tetragonal MgZn4O5 in #119 by PET-OMat-S (machine-learned potential) => volume 12 Å³ per atom